DFT results

At the ωB97X-D3(BJ) level, gaseous RhCl(PF3) (name: chloro(trifluorophosphine)rhodium) (remark: a ground state's spin is unsure) shows a Rh–Cl interatomic distance of 2.282 Å, a Rh–P interatomic distance of 2.204 Å and a θ_Cl-Rh-P of 179 degrees.

At the ωB97X-D3(BJ) level, the transition state of the gas-phase ligand exchange RhCl(PF3)2 + Al(CH3)3 → Rh(CH3)(PF3)2 + Al(CH3)2Cl (singlet path, step 1 of 2) shows a Rh-Cl internuclear distance for the bond broken in going from reactants to products of 2.32 Å, a Mayer bond order of the Rh–Cl bond broken in the reaction of 0.83, an Al-C internuclear distance for the bond broken in going from reactants to products of 2.16 Å, a Mayer bond order of the Al–C bond broken in the reaction of 0.49, a Rh-C bond distance (bond that forms during the reaction) of 2.18 Å and a Mayer bond order (MBO) of the Rh–C bond created during the reaction of 0.67.

At the ωB97X-D3(BJ) level, an intermediate complex in the gas-phase conversion of RhCl(CO)2 and Si2H6 into Rh(SiH3)(CO)2 and SiH3Cl (singlet, whose only reacting bonds are the old Rh-Cl and the new Rh-Si, off the path) shows a Rh-Cl internuclear distance for the bond broken in going from reactants to products of 2.33 Å, a Mayer bond order of the Rh–Cl bond broken in the reaction of 0.93, a distance between the two Si atoms of the breaking bond of 2.83 Å, a Mayer BO for the Si-Si bond that undergoes cleavage of 0.17, a Rh-Si bond distance (bond that forms during the reaction) of 2.33 Å and a Mayer bond order (MBO) of the Rh–Si bond created during the reaction of 0.90.

At the ωB97X-D3(BJ) level, the initial complex of RhCl(CO)2 with AlH(CH3)2 on the gas-phase ligand-exchange pathway to RhH(CO)2 + Al(CH3)2Cl (singlet) shows a Rh-Cl internuclear distance for the bond broken in going from reactants to products of 2.40 Å, a Mayer bond order of the Rh–Cl bond broken in the reaction of 0.49, an Al-H internuclear distance for the bond broken in going from reactants to products of 1.59 Å, a Mayer bond order of the Al–H bond broken in the reaction of 0.90, a Rh-H bond distance (bond that forms during the reaction) of 3.03 Å and a Mayer bond order (MBO) of the Rh–H bond created during the reaction of 0.04.

According to ωB97X-D3(BJ), the vapor-phase conversion of RhCl(PF3)2 and Al(CH3)3 into Rh(CH3)(PF3)2 and Al(CH3)2Cl by exchange of ligands has a bond length r(Rh–Cl) (reactant 1, reacting bond) of 2.26 Å, a Mayer bond order of the first reactant's reacting rhodium–chlorine bond of 0.86, a Rh Hirshfeld charge (first reactant) of 0.13 e, an Al–C interatomic distance for the bond undergoing reaction in the second reactant of 1.96 Å, a MBO(Al–C) for the reacting bond in the second reactant of 1.05 and a net atomic charge of Al in the second reactant from Hirshfeld analysis of 0.59 e.

According to ωB97X-D3(BJ), the gas-phase formation of RhI(PF3)2 and HCl from RhCl(PF3)2 and HI by protonolysis has a bond length r(Rh–Cl) (reactant 1, reacting bond) of 2.26 Å, a Mayer bond order of the first reactant's reacting rhodium–chlorine bond of 0.86, a Rh Hirshfeld charge (first reactant) of 0.13 e, a H–I interatomic distance for the bond undergoing reaction in the second reactant of 1.61 Å and a MBO(H–I) for the reacting bond in the second reactant of 0.99.

At the ωB97X-D3(BJ) level, the gas-phase abstraction reaction of RhCl(CO)2 with CH3 to give Rh(CO)2 and CH3Cl shows a bond length r(Rh–Cl) (reactant 1, reacting bond) of 2.24 Å, a Mayer bond order of the first reactant's reacting rhodium–chlorine bond of 0.84 and a Rh Hirshfeld charge (first reactant) of 0.27 e.

At the ωB97X-D3(BJ) level, the post-reaction complex for the gas-phase ligand metathesis RhCl3 + Zn(C2H5)2 → Rh(C2H5)Cl2 + Zn(C2H5)Cl (singlet) shows a Rh-Cl internuclear distance for the bond broken in going from reactants to products of 2.39 Å, a Mayer bond order of the Rh–Cl bond broken in the reaction of 0.58, a Zn-C internuclear distance for the bond broken in going from reactants to products of 4.21 Å, a Mayer bond order of the Zn–C bond broken in the reaction of 0.00, a Rh-C bond distance (bond that forms during the reaction) of 1.98 Å and a Mayer bond order (MBO) of the Rh–C bond created during the reaction of 1.01.

At the ωB97X-D3(BJ) level, the gas-phase protolysis Rh(MeCp)(chd) + HCl → Rh(chd)Cl + MeCpH (MeCpH: 1-methylcyclopentadiene, chd: 1,3-cyclohexadiene) shows a r_Rh–Cl (new bond in product 1) of 2.25 Å, a Mayer bond order of the first product's new rhodium–chlorine bond of 0.84, a partial atomic charge (Hirshfeld) on Rh in product 1 of 0.31 e, an interatomic distance R(H-C) of the newly created bond in the second product of 1.11 Å and a Mayer bond order (MBO) of the newly formed H–C bond in the second product of 0.92.